Simulation summary

* SnPtSSe3 (P3m1), neutral H interstitial, 24-atom cell, from the pure elements: MACE-MPA-0 (machine-learned potential) (remark: doubtful: it includes the strain energy of another functional's geometry) ΔE_f 0.08 eV